DFT results

When Au$_3$Ag$_{12}$In [P4/mmm, No. 123] is calculated with MS-B86bl, the density of states within about 0.4 eV of the Fermi level is 0.273 states/eV per atom.
When a neutral Y-on-Mo antisite in Y3MoC3 [Cmcm] (28-atom cell) is calculated with DFT (LDA), the density of states within about 0.4 eV of the Fermi level is 0.391 states/eV per atom.
We ran DFT-PBEsol on Pd$_3$Cu$_2$Au$_3$ [Amm2, No. 38] and found that its density of states within about 0.4 eV of the Fermi level is 0.549 states/eV per atom and its energy of mixing from Pd3Cu5 and Pd3Au5 in the Cmmm structure is -7.027 meV/atom.
We ran DFT-HSE06 on Hf$_3$Zr$_2$C$_3$N$_2$ [P1, No. 1] and found that its density of states within about 0.4 eV of the Fermi level is 0.183 states/eV per atom.
We ran DFT-HSE06 on a neutral O$_{\mathrm{i}}$ center in Ca$_2$Zn$_2$In [P4/mbm, No. 127] (periodic cell with 30 atoms) and found that its density of states within about 0.4 eV of the Fermi level is 0.421 states/eV per atom.
When a Fe$_{\mathrm{Nb}}$ center (4-fold site) in Nb$_3$Si$_2$ [P4/mbm, No. 127] (x_Fe = 16.7%) is calculated with DFT-HSE06, the density of states within about 0.4 eV of the Fermi level is 0.353 states/eV per atom, the spin polarisation near the Fermi level is -10.25 %, the net spin moment of the cell is 4.092 μB and the largest spin moment on one atom is 3.359 μB.
We ran HSE06+D3(BJ) on a neutral S$_{\mathrm{Sn}}$ center in VSnS$_4$ [P2/c, No. 13] (periodic cell with 24 atoms) and found that its density of states within about 0.4 eV of the Fermi level is 0.021 states/eV per atom, its spin polarisation near the Fermi level is 71.80 %, its net spin moment of the cell is 4 μB and its largest spin moment on one atom is 1.617 μB.
We ran r²SCAN+SOC on a neutral Nb$_{\mathrm{Zr}}$ center in a sheet of HfZrNbS$_6$ (periodic cell with 36 atoms) and found that its density of states within about 0.4 eV of the Fermi level is 0.361 states/eV per atom.